Calculated properties

Formula & Space group & Case & Functional & Remark & Result \\
\hline
wurtzite magnesium oxide & - & shear strain of +3.38% between the [11̄00] and [112̄0] directions & PET-OMAD-S (machine-learned potential) & - & ΔE vs. the undeformed cell 1.832 meV/atom; σ_shear 1.477 GPa \\
HfTi3VN5 & Cm & -1% biaxial strain in the (100) plane & GFN1-xTB (tight binding) & - & ΔE vs. the undeformed cell 2.102 meV/atom; avg. in-plane stress (+ = tension) -4.617 GPa \\
C14 HfAl₂ & P6₃/mmc & (0001)-plane biaxial strain: +3% & r²SCAN & doubtful & ΔE vs. the undeformed cell 25.70 meV/atom \\
ordered Mg₀.₂₅Zn₀.₇₅O & Pmm2 & -0.8% [100] uniaxial strain & PBE+U & - & ΔE vs. the undeformed cell 0.356 meV/atom; tension-positive uniaxial stress -1.106 GPa \\
Ge3Si3N8 & R3 & +0.75% uniaxial strain along [0001] & MACE-MPA-0 (machine-learned potential) & - & ΔE vs. the undeformed cell 0.714 meV/atom; tension-positive uniaxial stress 2.821 GPa \\
ordered Zn₀.₅Hg₀.₅Te & R3m & (0001)-plane biaxial strain: +1% & r2SCAN+SOC & - & ΔE vs. the undeformed cell 1.632 meV/atom; avg. in-plane stress (+ = tension) 0.808 GPa \\
ordered In₀.₅Ga₀.₅AlO₃ & Cm & -2% [100] uniaxial strain & PBEsol & - & ΔE vs. the undeformed cell 2.062 meV/atom; tension-positive uniaxial stress -2.776 GPa \\
zirconium palladium sulfide (ZrPdS₄) & P2/m & (100)-plane biaxial strain: +2.4% & rVV10 & - & ΔE vs. the undeformed cell 8.961 meV/atom; avg. in-plane stress (+ = tension) 2.700 GPa \\
ordered In₀.₅Ga₀.₅P & P3m1 & (0001) biaxial strain, ε_∥ = +4.5%, ε_⊥ = 0 & PET-OMat-S+D3(BJ) (machine-learned potential) & - & ΔE vs. the undeformed cell 44.32 meV/atom; avg. in-plane stress (+ = tension) 6.223 GPa \\
S1 Se2 Zn3 & P3m1 & uniaxial strain ∥ [11̄00]: +1%, transverse dimensions constant & PET-OMat-S+D3(BJ) (machine-learned potential) & - & ΔE vs. the undeformed cell 0.787 meV/atom; tension-positive uniaxial stress 1.138 GPa \\
yttrium chromium manganese oxide (Y₂CrMnO₆) & P6̄m2 & (101̄0)-plane biaxial strain: +2.4% & MACE-MPA-0 (machine-learned potential) & - & ΔE vs. the undeformed cell 9.450 meV/atom; avg. in-plane stress (+ = tension) 4.738 GPa \\
C1 La1 Lu1 O1 & R3m & +1.5% [0001] uniaxial strain & PBEsol & - & ΔE vs. the undeformed cell 1.480 meV/atom; tension-positive uniaxial stress 2.238 GPa \\